DFT results

At the DFT-LDA level, Sb in P6_3/mmc shows a near-Fermi-level density of states (DOS, window half-width ≈ 0.4 eV) of 0.656 states/eV per atom.
According to DFT (PBEsol), N2 Nb1 Ta1 in P3m1 (under 2.5 GPa) has a near-Fermi-level density of states (DOS, window half-width ≈ 0.4 eV) of 0.303 states/eV per atom.